Calculated properties

Pb substituting for Bi (next to 6 Se) in Bi2Sb2Se3Te3 [Cm] (1 in 6) was studied in PET-MAD-S 1.6 (machine-learned potential) (remark: doubtful: it includes the strain energy of another functional's geometry), where its energy of substitution equals -0.28 eV.
Neutral Sb_As (site 1 of 3) in In5PAs3Sb [Cm] (relative to the pure elements, supercell of 30 atoms) was studied in PBE+D3 (remark: doubtful: it includes the strain energy of another functional's geometry), where its formation energy E_f equals 0.49 eV.
Within HSE06@PBE, a (001) film of KF (about 14 Å thick, with Ag for the outermost K) is found to have a calculated direct gap E_g,dir of 4.527 eV.
Within DFT-r2SCAN, Ge3C(11-20) [P-6m2] (5.5 Å thick film) is found to have a calculated band-gap energy of 0.00 eV.
Within DFT (LDA), the (11-20) surface of γ-MoC [P-6m2] (10.2 Å film) (remark: doubtful: it includes the strain energy of another functional's geometry) is found to have a specific surface energy of 3.84 J m⁻².
CoNi2Cl5Br [Cm] was studied in vdW-DF2, where its formation energy equals -0.91 eV atom⁻¹.
zinc-blende SnC [F-43m] was studied in PBEsol+D3(BJ), where its V/N equals 16.0 Å3/atom.
InGaAl2P4(010) [Cm] (3.9 Å thick film) was studied in DFT-PBEsol, where its CBM depth below vacuum equals 3.81 eV.
Neutral Va_Rb in Rb4TiSe4 [P-43m] (relative to the pure elements, supercell of 36 atoms) was studied in SevenNet-0+D3(BJ) (machine-learned potential), where its formation energy E_f equals 2.29 eV.
Within SCAN, a neutral Te vacancy (site 3 of 3) in Hf2SeTe3 [P3m1] (24-atom cell, from the pure elements) (remark: doubtful: it includes the strain energy of another functional's geometry) is found to have a formation energy E_f of 0.77 eV.
The (010) surface of TiO2 [Pnma] (9.4 Å film) was studied in DFT-PBE, where its CBM depth below vacuum equals 4.39 eV. Measurements on TiO2 (phase not stated) find an electron affinity of 3.9 eV.
ilmenite-type LiAsO3 [R-3] was studied in DFT-r2SCAN, where its unit cell dimension a equals 4.816 Å, its c lattice constant equals 14.12 Å, its ρ_calc equals 4.561 g/cm^3, its average nearest-neighbor distance equals 1.858 Å and its mean bond length at the As site for 6-fold coordination equals 1.840 Å. As measured, it has a = 4.808, c = 14.21 Å (trigonal). As measured, LiAsO3 (C2/c) has a density of 3.66 g/cm³ (single crystal, pycnometry).
P_Te (next to 3 W) in WMoSe3Te [P3m1] (16.7% P doping) was studied in PBE+D3(BJ), where its unit cell dimension a equals 3.324 Å, its c lattice constant equals 25.74 Å, its average bond length at the dopant site (3 nearest neighbors) equals 2.428 Å and its relative change in volume per atom equals -1.500 %.
Within PET-OMAD-S+D3(BJ) (machine-learned potential), ScAlN2 [P4/mmm] is found to have a Hill shear modulus of 193.1 GPa, an E_Hill of 449.7 GPa, a mixing enthalpy with respect to Fm-3m ScN and Fm-3m AlN of 193.3 meV atom⁻¹, a ν_H of 0.164, a longitudinal wave speed c_L in a polycrystal of 10.59 km s⁻¹ and a polycrystalline transverse sound velocity of 6.708 km s⁻¹.
Within DFT (LDA), a sheet of 2H-WTe2 [P63/mmc] (3 layers) is found to have an ionization energy of 4.89 eV.
Neutral H_i in Ti6AlSiC4 [P-6m2] (supercell size: 48 atoms) was studied in DFT (LDA), where its electronic density of states near the Fermi level (within about 0.4 eV) equals 0.315 states/eV per atom.
Neutral Sn_Si in Si2GeSn [P-4m2] ((001) biaxial strain ε = +2.4%, 32-atom cell, relative to the pure elements) was studied in DFT (LDA), where its formation energy E_f equals -0.07 eV.
Within PET-OMAD-S (machine-learned potential), neutral C_i in WMoC2 [Pmm2] (relative to the pure elements, supercell of 32 atoms) is found to have a formation energy E_f of 4.72 eV.
Neutral Va_Se in YSe [I4/mmm] (-2% biaxial strain in the (001) plane, 32-atom supercell) was studied in DFT (LDA), where its electronic density of states near the Fermi level (within about 0.4 eV) equals 0.485 states/eV per atom.
InGa2As2Sb(11-20) [P3m1] (6.4 Å thick film) was studied in HSE06+D3(BJ), where its CBM depth below vacuum equals 4.42 eV.
Within DFT-PBEsol, Ti2N2O(010) [Cmc2_1] (9.0 Å thick film) is found to have an ionization energy of 4.72 eV.
Cr substituting for Mn in MnS [Fm-3m] (1 in 16) was studied in SevenNet-l3i5 (machine-learned potential) (remark: not the ground state), where its energy of substitution equals 0.02 eV.
Within DFT-PBEsol, Se substituting for Sb (next to 2 Al and 2 Ga) in GaAl2Sb3 [Imm2] (1 in 15) is found to have an energy of substitution of -0.02 eV.
Within DFT-PBE, Ni4Mn3Al [Im-3m] is found to have an electronic density of states near the Fermi level (within about 0.4 eV) of 0.747 states/eV per atom, a spin polarization near E_F of -34.19 % and a highest spin magnetic moment among all atomic sites of 3.354 μ_B.
Within DFT-r2SCAN, GaSnTe2(110) [P4/mmm] (6.1 Å thick film) is found to have a work function φ of 4.45 eV.
Within DFT-PBEsol, a (11-20) film of MoB2 (about 11 Å thick, with W for the outermost Mo) is found to have an average nearest-neighbor distance of 1.940 Å, a thickness t measured between outermost atomic centres of 9.215 Å and a shortest interatomic distance between a substituted site and the remainder of the film of 2.275 Å.
Within DFT-PBE, half-Heusler NiMnSb(110) [F-43m] (8.4 Å thick film) is found to have a specific surface energy of 1.18 J m⁻².
A sheet of MgSn3O4 [Pmm2] (2 layers) was studied in DFT (LDA) (remark: doubtful), where its CBM depth below vacuum equals 3.89 eV.
Within DFT-PBE, Au(111) [Fm-3m] (21.2 Å thick film) is found to have an electronic density of states near the Fermi level (within about 0.2 eV) of 0.296 states/eV per atom.
Within DFT-HSE06, a sheet of Sb2Se2Te [R3m] (3 layers) (remark: doubtful) is found to have an ionization energy of 5.76 eV.
Within DFT (LDA), CoBr2Cl [Cmcm] (remark: doubtful: it includes the strain energy of another functional's geometry) is found to have a mixing enthalpy with respect to P63/mcm CoCl3 and P63/mcm CoBr3 of -2.781 meV atom⁻¹.
YGe3 [Cmcm] was studied in DFT-PBEsol, where its V/N equals 20.0 Å3/atom.